Calculated properties

[LC-ωPBE] HgPb2SnS4 (C2/m) (remark: doubtful: the step to a band edge, which was taken from another method's bands, may not hold here): calculated bandgap energy = 4.25 eV
[SCAN] bismuth antimonate (BiSbO4) (Cmmm): calculated bandgap energy = 1.27 eV
[PET-OMAD-S (machine-learned potential)] Al6Si5 (R-3c), at 5 GPa: mean atomic volume = 17.9 Å³/atom
[M06-SX] Ca5Cd4Al (P4/mmm): calculated bandgap energy = 0.00 eV
[r2SCAN meta-GGA] BaP2HfO6 (R-3): mean atomic volume = 14.9 Å³/atom
[SOGGA11] C14H8CuN6O2 (P-1), at 3 GPa: calculated bandgap energy = 0.56 eV
[HSE06 hybrid DFT] LiSb3O4Br2 (Amm2): formation energy per atom = -1.29 eV/atom
[revTPSS] Ti2MoPt (P4/mmm): mean atomic volume = 15.4 Å³/atom
[PET-OMat-S (machine-learned potential)] Rh6AgAuZn4 (I4/mmm): mean atomic volume = 14.6 Å³/atom
[GGA-PBEsol] HfTiGa4Al6 (I-42m): formation energy per atom = -0.23 eV/atom
[DFT-LDA] Ti5Cu3Ga2 (P3m1): near-Fermi-level density of states (DOS, window half-width ≈ 0.2 eV) = 0.833 states/eV per atom, maximum spin magnetic moment on a single atom = 0.001 Bohr magnetons
[r2SCAN+SOC] Mg2Cu2BiSb (P-4m2): formation energy per atom = -0.22 eV/atom
[rSCAN] LaCrC2 (Amm2), at 2 GPa: near-Fermi-level density of states (DOS, window half-width ≈ 0.2 eV) = 0.321 states/eV per atom, average band velocity magnitude at EF = 4.015 10⁵ m/s, spin polarization ratio near the Fermi energy = 21.15 %, maximum spin magnetic moment on a single atom = 1.844 Bohr magnetons
[r2SCAN meta-GGA] IrMo7 (Fm-3m): near-Fermi-level density of states (DOS, window half-width ≈ 0.2 eV) = 1.044 states/eV per atom
[r2SCAN meta-GGA] MgNb3Ir2NiIn2 (Amm2): volumetric mass density = 10.83 g/cm3, mean nearest-neighbour distance = 2.671 Å, a-axis length = 2.974 Å, lattice constant b = 13.14 Å, c-axis lattice parameter = 7.657 Å, average Nb-site bond length (13 nearest neighbors) = 2.931 Å
[HSE06 hybrid DFT] In4PSb3 (R3m), uniaxial strain ε = -0.75% along [0001]: near-Fermi-level density of states (DOS, window half-width ≈ 0.2 eV) = 0.026 states/eV per atom
[GW (G0W0 from r2SCAN)] PbFBr, 2D sheet, fixed PbFI cell: calculated smallest valence-to-conduction band gap at the same k-point = 5.519 eV
[GGA-PBEsol] Al5P2As3 (I-4m2), at 4 GPa: calculated bandgap energy = 1.20 eV
[BEEF-vdW] hafnium zirconate (HfZrO4) (Cmmm): incompressibility = 200 GPa
[r2SCAN meta-GGA] C10Cl4N4S4 (P21/c): orientationally averaged electronic relative permittivity εr,∞ = 3.786, zero-frequency electronic refractive index (directional average) = 1.946
[GGA-PBEsol] MgTi3Ir4 (R-3m): formation energy per atom = -0.75 eV/atom
[LAK] In2AlP2As (P3m1), -1.6% biaxial strain in the (0001) plane (remark: doubtful): effective mass of electrons = 0.14 mₑ
[PBEsol+DMFT] TiTa2Mo (P4/mmm): max. long-lived d moment (PM state) = 0.237 Bohr magnetons, max. d-shell μ_inst = 1.700 Bohr magnetons, quasi-particle mass in units of the bare band mass = 1.104
[GGA-PBEsol] Ga2B2As3Sb (P3m1), +1% biaxial strain parallel to (10-10): mean atomic volume = 19.2 Å³/atom